Simulation summary

K (elemental potassium) [Im-3m] by WC -> average DOS within approximately ±0.2 eV of the Fermi level 0.751 states/eV per atom, average band velocity magnitude at EF 8.427 10⁵ m/s
InGaAl2S6 [R3] by SevenNet-l3i5 (machine-learned potential) (remark: without LO-TO splitting) -> highest phonon wavenumber at q = 0 (without LO–TO splitting) 359 1/cm
CuAl2-type CrSb2 [I4/mcm], no spin by MS2 -> calculated band gap Eg 0.0 eV [lab value: CrSb2 (marcasite/loellingite type, Pnnm): band gap = 0.14 eV (200 to 260 K, thermal gap, from slope Eg/2kT, resistivity vs temperature)]
Ta4C5 [I4/m] by SevenNet-l3i5 (machine-learned potential) -> enthalpy of formation -0.2 eV atom⁻¹
BaW6O18 [P6mm] by r²SCAN (remark: doubtful: it includes the strain energy of another functional's geometry) -> enthalpy of formation -2.4 eV atom⁻¹
RuCoAgAl [F-43m] by PBEsol -> net magnetic moment μ 0.5 μB/atom
KSrZrBiO6 [F-43m] by vdW-DF -> calculated band gap Eg 1.1 eV
Pb2TiRuO6 [I4/m], ε_[001] = +0.8%, uniaxial by HSE06 -> largest atomic spin magnetic moment 1.146 μ_B
Sb [Pm-3m], at 2 GPa by PBEsol -> calculated band gap Eg 0.0 eV [lab value: Sb (amorphous) at ambient pressure: band gap = 0.1 eV]
Y4PN3 [Pm-3m] by PBE -> enthalpy of formation -1.4 eV atom⁻¹
Hf2VN3 [P-3m1] by PBEsol -> average DOS within approximately ±0.4 eV of the Fermi level 0.498 states/eV per atom
NiPS3 (nickel hexathiohypodiphosphate) [C2/m], +3.6% [010]/[001] shear strain by rev-vdW-DF2 -> mean NN distance 2.123 Å, min. S–1NN distance 2.048 Å, distance from S to its farthest first-shell neighbor 2.053 Å